DFT results

According to HISS, hydrogen interstitial (H_i) in a-In-Ga-Zn-O with In:Ga:Zn = 1:1:2 (mean over samples) (remark: a learned potential made the glass; not checked against measurements; some of its traps are shallow in r2SCAN, and may ionise in a larger cell) has an E_c − E(+1/-1), lowest-energy site for each charge state of -0.22 eV.
At the DD-PBE0 level, a single F-for-O substitution in amorphous-phase InGaZnO4 (at an O site originally bonded to Ga at 1.81 Å, Zn at 2.00 Å, In at 2.10 Å) (remark: a learned potential made the glass; not checked against measurements; one site in one model; includes a lasting rearrangement of the glass) shows a trap depth E_c − E_t (+1/-1) of -0.41 eV.
According to DD-PBE0, a substitutional nitrogen impurity (N_O) in an amorphous oxide of In and Ga in the atomic ratio 2:1 (at an O site originally bonded to Ga at 1.81 Å, In at 2.14 Å, In at 2.28 Å) (remark: a learned potential made the glass; not checked against measurements, and a related check on crystals missed; a single hole may be bound too weakly; one site in one model) has a donor ionization energy (+1/0) of 1.33 eV, a trap depth E_c − E_t (0/-1) of 0.65 eV, a trap level E_t − E_v (+1/0) of 2.09 eV and an acceptor ionization energy (0/-1) of 2.77 eV.
According to HISS, oxygen interstitial (O_i) in a-In-Ga-Zn-O with In:Ga:Zn = 3:1:2 (at a site where it rests at charge 0 as a peroxide ion, with O bonded to Zn at 2.02 Å, and O bonded to Zn at 1.93 Å, Ga at 1.98 Å, In at 2.39 Å) (remark: a learned potential made the glass; not checked against measurements, and a related check on crystals missed; a single hole may be bound too weakly; one site in one model) has a trap depth E_c − E_t (0/-1) of 1.01 eV, a trap depth E_c − E_t (-1/-2) of 1.52 eV, an acceptor ionization energy (0/-1) of 2.08 eV and a trap level E_t − E_v (-1/-2) of 1.57 eV.
At the DD-PBE0 level, nitrogen substituting for oxygen in amorphous indium gallium zinc oxide (In:Ga:Zn = 2:1:2) (at an O site originally bonded to Ga at 1.90 Å, In at 2.04 Å, In at 2.11 Å) (remark: a learned potential made the glass; not checked against measurements, and a related check on crystals missed; a single hole may be bound too weakly; one site in one model) shows a donor ionization energy (+1/0) of 1.04 eV, a trap depth E_c − E_t (0/-1) of 1.58 eV, a trap level E_t − E_v (+1/0) of 2.03 eV and an acceptor ionization energy (0/-1) of 1.49 eV.
At the HISS level, a substitutional nitrogen impurity (N_O) in an amorphous oxide of In and Zn in the atomic ratio 1:5 (at an O site originally bonded to Zn at 1.95 Å, Zn at 1.96 Å, Zn at 1.96 Å, Zn at 2.01 Å) (remark: a learned potential made the glass; not checked against measurements, and a related check on crystals missed; one site in one model) shows a trap depth E_c − E_t (+1/-1) of 1.09 eV and a trap level E_t − E_v (+1/-1) of 1.78 eV.
According to DD-PBE0, interstitial hydrogen in amorphous indium zinc oxide (In:Zn = 1:3) (mean over sites) (remark: a learned potential made the glass; not checked against measurements; some of its traps are shallow in r2SCAN, and may ionise in a larger cell) has a trap depth E_c − E_t (+1/-1) of -0.68 eV, a thermodynamic transition level ε(+1/-1) measured downwards from the CBM, after any downhill hop in each charge state of -0.66 eV and a +1/-1 charge-state transition level measured downward from the CBM (non-hydride configurations excluded at -1) of -0.79 eV.
According to r2SCAN meta-GGA, hydrogen interstitial (H_i) in a-In-Ga-Zn-O with In:Ga:Zn = 5:1:3 (168-atom sample no. 4) (remark: a learned potential made the glass; not checked against measurements; the RPA puts such levels lower in energy; the trap may ionise in a larger cell) has an E_c − E(+1/-1), lowest-energy site for each charge state of -1.03 eV.